Computed values

amorphous SiO2 bearing F, in a rearranged configuration, one impact of a neutral 25 eV H atom, incident along the normal, on a line that passes 0.56 Å from F 1.4 Å below the top and 0.92 Å from Si 2.3 Å below the top, slab at 0 K, depths below the host's highest atom, negative above it by r²SCAN molecular dynamics (remark: one trajectory, not a mean; a learned potential made the glass) => kinetic energy of the projectile (at 6.2 fs) 19.14 eV, kinetic energy of the projectile (at 7.2 fs) 20.27 eV, kinetic energy of the projectile (at 19.7 fs) 13.30 eV, kinetic energy of the projectile (at 26.8 fs) 1.35 eV, kinetic energy of the projectile (at 33 fs) 13.89 eV, kinetic energy of the projectile (at 50.6 fs) 13.46 eV
adsorbate-free TiN(100), one impact of a neutral 5 eV F atom, incident along the normal, aimed at a point 0.1 Å from the highest Ti atom, on a line that passes 0.10 Å from Ti 0.2 Å below the top and 0.10 Å from N 2.2 Å below the top, slab at 0 K, at the moment of the greatest force on the projectile by r²SCAN molecular dynamics (remark: the total energy wasn't well conserved; one trajectory, not a mean) => kinetic energy of the projectile 0.39 eV
β-Si3N4(0001) with 6.0 NH2 and 6.0 NH per nm², after adding 2.7 HCl per nm², one impact of a neutral 25 eV Ar atom, incident along the normal, aimed at a point 0.1 Å from the highest Si atom, on a line that passes 1.66 Å from H 4.3 Å above the top and 1.73 Å from N 3.3 Å above the top, slab at 0 K, depths below the host's highest atom, negative above it by r²SCAN molecular dynamics (remark: the total energy wasn't well conserved; one trajectory, not a mean) => kinetic energy of the projectile (at 1.2 fs) 25.01 eV, kinetic energy of the projectile (at 7.1 fs) 25.00 eV, kinetic energy of the projectile (at 13 fs) 24.75 eV, kinetic energy of the projectile (at 18.9 fs) 23.76 eV, kinetic energy of the projectile (at 25 fs) 21.98 eV, kinetic energy of the projectile (at 31.2 fs) 20.64 eV
clean (110) surface of molybdenum, one impact of a neutral 25 eV Cl atom, incident along the normal, aimed at a point 0.1 Å from the highest Mo atom, on a line that passes 0.10 Å from Mo at the top and 1.47 Å from Mo 2.1 Å below the top, slab at 0 K, depths below the host's highest atom, negative above it by r²SCAN molecular dynamics (remark: one trajectory, not a mean) => kinetic energy of the projectile (at 0.7 fs) 27.01 eV, kinetic energy of the projectile (at 5.9 fs) 28.06 eV, kinetic energy of the projectile (at 11 fs) 28.57 eV, kinetic energy of the projectile (at 16.2 fs) 19.21 eV, kinetic energy of the projectile (at 20.4 fs) 0.85 eV, kinetic energy of the projectile (at 28.6 fs) 8.06 eV
clean Si(100)-p(2×2) with buckled dimers, one impact of a neutral 25 eV Xe atom, incident along the normal, on a line that passes 1.79 Å from Si at the top and 0.84 Å from Si 1.4 Å below the top, slab at 0 K, depths below the host's highest atom, negative above it by r²SCAN molecular dynamics (remark: one trajectory, not a mean) => kinetic energy of the projectile (at 1.3 fs) 25.01 eV, kinetic energy of the projectile (at 11.6 fs) 24.94 eV, kinetic energy of the projectile (at 22.3 fs) 24.60 eV, kinetic energy of the projectile (at 33.2 fs) 23.55 eV, kinetic energy of the projectile (at 44.5 fs) 21.21 eV, kinetic energy of the projectile (at 56.5 fs) 17.21 eV
bare amorphous Al2O3, one impact of a neutral 25 eV Ar atom, incident along the normal, aimed at a point 0.1 Å from the highest atom, which is O, on a line that passes 0.10 Å from O at the top and 1.49 Å from Al 0.5 Å below the top, slab at 0 K, depths below the host's highest atom, negative above it by r²SCAN molecular dynamics (remark: the total energy wasn't well conserved; one trajectory, not a mean; a learned potential made the glass) => kinetic energy of the projectile (at 1.2 fs) 25.01 eV, kinetic energy of the projectile (at 7.1 fs) 24.83 eV, kinetic energy of the projectile (at 13.1 fs) 22.91 eV, kinetic energy of the projectile (at 19.8 fs) 13.23 eV, kinetic energy of the projectile (at 21.4 fs) 10.41 eV, kinetic energy of the projectile (at 31.9 fs) 2.38 eV
m-HfO2(-111) fluorinated to 18.3 F atoms/nm², one impact of a neutral 50 eV Kr atom, incident along the normal, on a line that passes 1.14 Å from F 1.0 Å above the top and 1.30 Å from Hf 0.5 Å below the top, slab at 0 K, depths below the host's highest atom, negative above it by r²SCAN molecular dynamics (remark: one trajectory, not a mean) => kinetic energy of the projectile (at 1.2 fs) 50.02 eV, kinetic energy of the projectile (at 7.3 fs) 49.90 eV, kinetic energy of the projectile (at 13.4 fs) 48.61 eV, kinetic energy of the projectile (at 19.6 fs) 42.87 eV, kinetic energy of the projectile (at 26.4 fs) 34.88 eV, kinetic energy of the projectile (at 34.1 fs) 25.19 eV
tungsten (110) after deposition of 14.2 F per nm² onto the bare surface, one impact of a neutral 25 eV Ar atom, incident along the normal, aimed at a point 0.1 Å from the highest W atom, on a line that passes 1.27 Å from F 1.6 Å above the top and 1.48 Å from F 1.6 Å above the top, slab at 0 K, depths below the host's highest atom, negative above it by r²SCAN molecular dynamics (remark: one trajectory, not a mean) => kinetic energy of the projectile (at 1.2 fs) 25.02 eV, kinetic energy of the projectile (at 7.1 fs) 24.84 eV, kinetic energy of the projectile (at 13 fs) 23.20 eV, kinetic energy of the projectile (at 20.4 fs) 14.81 eV, kinetic energy of the projectile (at 31.1 fs) 3.11 eV, kinetic energy of the projectile (at 35.6 fs) 0.47 eV